DFT results

Compound & Space group & Case & Functional & Remark & Result \\
\hline
a free-standing (011) film of 8 cation layers cut from polar orthorhombic (Pca21) Hf0.5Zr0.5O2 & - & polar axis c, Hf and Zr in alternate planes, at +1.5% biaxial strain, bare & PBEsol on r2SCAN+rVV10 geometries & not checked against measurements & energy of the equally strained crystal that it was cut from relative to the bulk monoclinic (P21/c) phase without strain 74.2 meV per cation \\
amorphous In-Ga-O with In:Ga = 2:1 & - & O atom (bonded to 1 In and 2 Ga; to 2 In and 2 Ga without the defect; 3.93 Å from the defect) at interstitial H (charge -1; as a hydroxyl; nearest metals Ga at 2.5 Å, In at 2.6 Å, In at 2.7 Å, Ga at 2.8 Å and In at 3.5 Å) & HSE06 on r2SCAN geometries & such values missed their lab check; a learned potential made the glass; it may ionize in a larger cell; metals trap two of the electrons, and in HSE06 such forms are almost never as stable as charge +1 & quadrupole coupling C_Q of ¹⁷O 4.15 MHz \\
Si(111) surface with each topmost Si atom capped by a single OH & - & etch step (*Si)3Si(OH) + HF(g) → (*Si)2SiF(OH) + *SiH (HF breaking the Si-Si back bond), 1.15 nm² surface cell & HSE06-D3(BJ)//r2SCAN+rVV10 with a ωB97M-V cluster correction & r2SCAN+rVV10 missed its lab check on barriers & activation barrier (from the adsorbed state) 2.03 eV; transition-state energy (relative to the separated reactants) 1.32 eV; reverse barrier 2.13 eV \\
bare Ni(111) surface & - & surface Ni atom (bonded to H and 9 Ni; level with the adsorbate-free surface's top heavy atom; one of 2 alike) beside reacted EtSH (split into C2H5S (on Ni) and H (on Ni)), adsorbate coverage of 1.20 per nm² & r2SCAN ΔSCF on r2SCAN+rVV10 geometries & its lab check passed, but had no case like this; other products may be lower; about the mean of a spin-split line & core-level Ni 2p3/2 binding-energy shift (relative to the substrate's own line) -0.19 eV; initial-state part of the Ni 2p3/2 shift (relative to the substrate's own line) -0.39 eV; final-state (screening) part of the Ni 2p3/2 shift (relative to the substrate's own line) 0.20 eV \\
orthorhombic Hf0.5Zr0.5O2(100) on amorphous Al2O3 & - & Zr atom (bonded to 6 O at 2.01 to 2.24 Å; 2.4 Å from the defect's centre; 1.5 Å into the orthorhombic Hf0.5Zr0.5O2 from the interface) at an O vacancy (charge +2; at the interface) in a stack & HSE06 ΔSCF & atoms' shifts narrowly missed their lab check; one small model of the interface; the alloy is an ordered stand-in & core-level Zr 3d binding-energy shift (relative to the same atom without the defect) 0.15 eV \\
melt-quenched amorphous InGaZnO4 (quench rate 270 K/ps) & - & In atom (neighbours O at 2.03, 2.07, 2.15, 2.22 and 2.27 Å; nearest metal Ga at 3.01 Å; 2.2 Å from the defect) at an O vacancy (charge +2; the missing O was bonded to 1 In, 1 Ga and 1 Zn; nearest metals Zn at 1.9 Å, In at 2.2 Å, Zn at 2.5 Å, Ga at 3.1 Å and Zn at 3.4 Å) & LAK on r2SCAN geometries & such values missed their lab check, which had only other elements; a learned potential made the glass; includes a lasting rearrangement of the glass; the sign means little, as η is near 1 & quadrupole coupling C_Q of ¹¹⁵In -269 MHz; field-gradient asymmetry η 0.99 \\
quartz (SiO2) & P3221 & pair made of substitutional tin on the silicon site and substitutional sulfur on the oxygen site, net spin moment: 0 μB for charge 0, 1 μB for charge -1 & HISS & such values missed their lab check & vertical emission energy if radiative (electron capture at charge 0) 0.06 eV; vertical photoionization energy (electron release from charge -1) 3.96 eV; vertical emission energy if radiative (hole capture at charge -1) 5.01 eV; vertical photoionization energy (hole release from charge 0) 8.91 eV \\
aqueous-phase scission of the Si-N linkage of the cluster Si(NH2)(OH)2-NH2 (model for Si3N4) by HO2⁻, keeping the anion's O-O bond unbroken & - & microsolvated by 3 extra waters, 1 mol/L etchant, associative route & LC-ωPBE-D3(BJ)/SMD//B3LYP-D4 & this method missed its lab check & Gibbs energy of the reactant complex relative to the separated reactants (25 °C) 11.9 kJ/mol; Gibbs energy of the first transition state relative to the separated reactants (Si-O forms, 25 °C) 36.1 kJ/mol; Gibbs energy of the first intermediate relative to the separated reactants (adduct, 25 °C) 19.6 kJ/mol; Gibbs energy of the second transition state relative to the separated reactants (2 H transfers, 25 °C) 32.1 kJ/mol; Gibbs energy of the second intermediate relative to the separated reactants (adduct, 25 °C) -2.5 kJ/mol; Gibbs energy of the third transition state relative to the separated reactants (Si-N breaks, 25 °C) 15.2 kJ/mol \\
LaF3(0001) & - & ligand transfer F* + SiF2Cl2 → Cl* + SiF3Cl, which hands Cl to a top La atom (originally bonded to 9 F), 1.33 nm² cell & HSE06-D3(BJ)//r2SCAN+rVV10 & r2SCAN+rVV10 missed its lab check on barriers; a higher saddle may lie on the way; a more strongly bound state lies off this path; other bonds change too & overall barrier (largest rise from any state to a later one, desorption included) 0.50 eV \\
amorphous oxide with a metal composition of In:Ga:Zn = 3:2:1 & - & O atom (of a hydroxyl; neighbours In at 2.21 Å (which has 6 O), In at 2.22 Å (5 O), In at 2.55 Å (4 O); H at 0.969 Å; 0.97 Å from the defect) at interstitial H (charge -1; as a hydroxyl; nearest metals In at 2.6 Å, Ga at 2.6 Å, In at 2.6 Å, In at 2.6 Å and Ga at 2.9 Å) & HSE06 on r2SCAN geometries & such values missed their lab check; a learned potential made the glass; it may ionize in a larger cell; metals trap two of the electrons, and in HSE06 such forms are almost never as stable as charge +1 & quadrupole coupling C_Q of ¹⁷O -6.65 MHz; field-gradient asymmetry η 0.15 \\
amorphous In-Ga-O with In:Ga = 1:2 & - & In atom (with a share of the trapped electrons; neighbours O at 2.10, 2.38 and 2.54 Å; nearest metal Ga at 3.04 Å; 2.52 Å from the defect) at an O vacancy holding one H (charge -1; as H on metal; the missing O was bonded to 1 In and 3 Ga; nearest metals Ga at 1.7 Å, Ga at 1.9 Å, Ga at 2.2 Å, In at 2.5 Å and Ga at 3.4 Å) & r²SCAN & not checked against measurements; a learned potential made the glass; it may ionize in a larger cell; metals trap two of the electrons, and in HSE06 such forms are almost never as stable as charge +1; without the cell's charged background, about 0.2 eV higher per unit of positive charge; with the core hole its sign may differ & initial-state In 1s binding-energy shift (relative to its element's mean in the defect-free film) -0.23 eV; initial-state In 1s binding-energy shift (relative to the same atom without the defect) -0.37 eV \\
amorphous oxide with a metal composition of In:Ga:Zn = 2:1:2 & - & O atom (bonded to 3 In and 1 Ga; 2.81 Å from the defect) at an O vacancy (charge 0; the missing O was bonded to 2 In, 1 Ga and 1 Zn; nearest metals Zn at 1.5 Å, Ga at 1.6 Å, In at 2.7 Å, In at 2.7 Å and Zn at 3.2 Å) & HSE06 on r2SCAN geometries & such values missed their lab check; a learned potential made the glass & quadrupole coupling C_Q of ¹⁷O -1.15 MHz \\
Si4O5N2-covered Si(001) & - & Si atom (bonded to 2 O at 1.60 to 1.75 Å and 2 N at 1.67 Å; 1.6 Å from the defect's centre; 1.0 Å into the amorphous Si4O5N2 from the interface) at an N vacancy (charge +1; 0.4 Å into the amorphous Si4O5N2 from the interface) in a stack & PBEsol ΔSCF on HSE06 geometries & atoms' shifts narrowly missed their lab check; one small model of the interface; atoms move off their sites; the frozen core made Si's shifts 12% too large in test molecules; includes this model's interface dipole & core-level Si 2p binding-energy shift (relative to the mean line inside the Si without the defect) 3.43 eV; initial-state part of the Si 2p shift (relative to the mean line inside the Si without the defect) 2.01 eV; final-state (screening) part of the Si 2p shift (relative to the mean line inside the Si without the defect) 1.42 eV \\
SiH4* dissociation into SiH3* and H* on Si-terminated TaSi2(10-12) with 7.9 preadsorbed Br atoms per nm² & - & surface cell area 1.53 nm² & harmonic transition-state theory on optB88-vdW//rev-vdW-DF2 & the same calculation in rev-vdW-DF2 missed its lab check on clean surfaces' barriers; the surface itself rearranges; it may split as it lands; the layer has a lower arrangement that the search missed; the layer rearranges into a higher form than its reference, and a lower one may exist; may include a further rebuilding of the surface; getting through the layer probably has a higher barrier & log10 of the forward rate constant in s⁻¹ (200 °C) -6.0; log10 of the forward rate constant in s⁻¹ (300 °C) -3.3; log10 of the forward rate constant in s⁻¹ (400 °C) -1.4 \\
an extra Rh atom in amorphous AlN & - & mean over cells' lowest sites & r²SCAN & not checked against measurements; a learned potential made the glass; charge or spin leaves the guest in some cells & transition level above valence band (+2/+1) 0.03 eV \\
unpassivated InAs(110) surface & - & etch step *AsH + HF(g) → F (on 1 In) + *AsH-H (HF splitting its H-F bond; once the site has reacted with 1 HF), 1.57 nm² surface cell & r2SCAN+rVV10 & the product is barely a minimum & length of the new As-H bond in the product 1.53 Å \\